First-principles data

At the r²SCAN + a Boltzmann size-effect model level, ZrNi2Al5 (I4/mmm) ((111) top surface, current along [1-10], single crystal with fully diffuse surfaces) (remark: not checked against measurements; its bulk resistivity comes from a calculation that missed its lab check) shows a thin-film resistivity at 295 K (5 nm thick) of 26.2 μΩ cm, a thin-film resistivity at 295 K (10 nm thick) of 18.8 μΩ cm and a thin-film resistivity at 295 K (20 nm thick) of 14.8 μΩ cm. According to DFT-HSE06, a N interstitial defect in α-aluminium oxide (charge 0, spin 1/2, about C1 symmetry, nucleus: O with 4 Al at 1.83 to 2.08 Å, 2.35 Å from the atom with the most spin) has an isotropic ¹⁷O hyperfine coupling a of -16.2 MHz, an axial ¹⁷O hyperfine coupling b (A∥ = a + 2b) of -5.50 MHz, a net spin on the atom (in its Voronoi cell) of 0.030 electrons, a net s spin on the atom (in its PAW sphere) of 0.002 electrons and a net p spin on the atom (in its PAW sphere) of 0.025 electrons. At the PBEsol on HSE06 geometries level, the O self-interstitial in C-type yttrium(III) oxide (charge -1, spin 1/2, about C1 symmetry, nucleus: Y with 6 O at 2.24 to 2.32 Å, 3.96 Å from the atom with the most spin) (remark: this charge is never the stable one) shows a net spin on the atom (in its Voronoi cell) of 0.002 electrons. At the r²SCAN+rVV10 level, the reaction O-H* + Hf(NMe2)4 → O-Hf(NMe2)3* + HNMe2 (Hf(NMe2)4 = tetrakis(dimethylamido)hafnium) at a full inhibitor layer of methanesulfonic acid (bound by MeSO3H + OH* → CH3SO3* + H2O; 3.4 per nm²), less one molecule per cell, on a-SiO2 with an OH site density of 4.1 sites/nm² (1.45 nm² surface unit cell) (remark: an unconfirmed saddle; one patch of a glass that a learned potential made; the slab has a lower form) shows a reacting H-N distance at the transition state of 1.04 Å, a reacting Hf-O distance at the transition state of 3.09 Å, a reacting O-H distance at the transition state of 1.70 Å and a reacting Hf-N distance at the transition state of 2.34 Å. At the ωB97M-V/SMD//B3LYP-D4 level, the aqueous cleavage of the Si-N bond of Si(NH2)2F-NHSiH3 (a cluster model of silicon nitride) by HF (6 further explicit waters, etchant at 1 mol/L, associative path) (remark: this method missed its lab check) shows a Gibbs energy of the reactant complex relative to the separated reactants (25 °C) of 12.3 kJ/mol, a Gibbs energy of the first transition state relative to the separated reactants (Si-F forms, 25 °C) of 21.3 kJ/mol, a Gibbs energy of the first intermediate relative to the separated reactants (adduct, 25 °C) of -40.2 kJ/mol, a Gibbs energy of the second transition state relative to the separated reactants (Si-O forms, 25 °C) of 7.9 kJ/mol, a Gibbs energy of the second intermediate relative to the separated reactants (adduct, 25 °C) of -4.7 kJ/mol and a Gibbs energy of the third intermediate relative to the separated reactants (adduct, 25 °C) of -18.2 kJ/mol. According to PBE0-D3(BJ)//ωB97X-D3(BJ), gaseous Ru(OMe)⁺ (quintet, cation of: methoxoruthenium) has an electronic energy of the triplet relative to the quintet of 0.31 eV. At the collision-limit rate theory on CCSD(T)//ωB97X-D3(BJ) level, the protonolysis reaction InF3(g) + N2H4(g) → In(NH2NH)F2(g) + HF(g) (remark: the same calculation in ωB97M-V missed its lab check on rates; no saddle was found, and the real rate may be far lower; the pair may be trapped as a complex) shows a log10 of an upper bound on the rate constant in cm³ molecule⁻¹ s⁻¹ (100 °C, high-pressure limit) of -12.7, a log10 of an upper bound on the rate constant in cm³ molecule⁻¹ s⁻¹ (200 °C, high-pressure limit) of -11.9, a log10 of an upper bound on the rate constant in cm³ molecule⁻¹ s⁻¹ (300 °C, high-pressure limit) of -11.4 and a log10 of an upper bound on the rate constant in cm³ molecule⁻¹ s⁻¹ (400 °C, high-pressure limit) of -11.0. According to B2GP-PLYP-D3(BJ)//ωB97X-D3(BJ), the reaction MoCl3(NH2)(g) + e⁻ → MoCl2(NH2)⁺(g) + Cl⁻(g) + e⁻ (remark: not checked against measurements) has a thermochemical threshold energy at 0 K of 8.12 eV. At the rev-vdW-DF2 level, the reaction cyclo[C(CHCH3)CHCHCHCH]* → cyclo[C(CH)CHCHCHCH]* + CH3* on Ni-terminated δ-Ni2Si(100) (axes b < a < c) (remark: this method missed its lab check) shows an activation barrier from the adsorbed reactant of 1.57 eV and an energy of the transition state relative to the gas-phase reactant of -1.13 eV. At the RPBE//rev-vdW-DF2 level, Br atom transfer from adsorbed Al(C2H5)3Br to the Al-terminated Al3Ta(110) surface, leaving Al(C2H5)3* (remark: the barrier may be too low, as DFT didn't follow the whole path) shows an activation barrier from the adsorbed reactant of 0.38 eV. According to r²SCAN+rVV10//rev-vdW-DF2, the elementary step CH3CCHC(CH3)O* + O* → CH3CCHC(CH2)O* + OH* on Mo(110) (remark: the same calculation in rev-vdW-DF2 missed its lab check) has an activation barrier from the separately adsorbed reactants of 1.42 eV. At the CCSD(T)//PBE0-D3(BJ) level, the gas-phase reaction SbEt3 → SbEt2 + Et shows a bond dissociation enthalpy at 298 K of 237.2 kJ/mol. At the DFT-r2SCAN level, Si substituting for Al at the coincidence interface of Al-terminated θ-CuAl2(001) with TiN(001) (most stable site, one solute atom per 0.72 nm², matched at 1:4 surface cells, rotated by 0°, TiN strained by 0.3% and 0.3%) (remark: an idealized interface, with no sites tried inside the TiN) shows a shortest Si-Cu distance from the solute of 2.46 Å, a shortest Si-Al distance from the solute of 2.55 Å, a shortest Si-Ti distance from the solute of 2.80 Å, a shortest Si-N distance from the solute of 3.00 Å and a Voronoi volume of the Si solute of 15.7 Å³. According to transition-state theory on r²SCAN+rVV10, the reaction HfCl4 → HfCl3* + Cl* at a full inhibitor layer of C6H6 (bound by C6H6 → C6H6*; 2.5 per nm²), less one molecule per cell, on clean Ru(0001) surface (supercell area 1.57 nm², p_gas = 10 Pa) (remark: not checked against measurements; no saddle was found; the inhibitors move aside, over an unknown barrier; the product can fall back, so it assumes a further step that takes 1 s; the products lie above the transition state; with estimated vibrations) has a log10 of the net rate per site in s⁻¹, ignoring competing reactions (150 °C) of -5.5, a log10 of the net rate per site in s⁻¹, ignoring competing reactions (250 °C) of -4.4 and a log10 of the net rate per site in s⁻¹, ignoring competing reactions (350 °C) of -3.7. At the DFT (LDA) level, wurtzite Al0.75Sc0.25N alloyed with In at 2.08% of the cation sites (zero external stress, single Al35Sc12InN48 SQS cell, concerted ferroelectric switching via layered hexagonal geometry) (remark: the same calculation in r2SCAN+rVV10 missed its lab check; real films switch at far lower fields) shows an intrinsic coercive field from the path's steepest slope (forward) of 14.2 MV/cm and an intrinsic coercive field from the path's steepest slope (backward) of 13.3 MV/cm. At the DFT-r2SCAN level, Li on Ga's site next to interstitial H in wurtzite GaN (P63mc) (charge -1, C3v symmetry, local vibrational mode: the 5th highest of 6, 2-fold degenerate, in a phonon gap) shows a share of the mode's kinetic energy (on the defect's Li) of 0.20, a share of the mode's kinetic energy (on an N 1.92 Å from the defect's Li, the highest in share of 3 such) of 0.13, a share of the mode's kinetic energy (on an N 1.92 Å from the defect's Li, the 2nd highest in share of 3 such) of 0.12, a share of the mode's kinetic energy (on an N 1.92 Å from the defect's Li, the 3rd highest in share of 3 such) of 0.12, a share of the mode's kinetic energy (on a Ga 2.65 Å from the defect's Li, the highest in share of 3 such) of 0.05 and a share of the mode's kinetic energy (on a Ga 2.65 Å from the defect's Li, the 2nd highest in share of 3 such) of 0.05.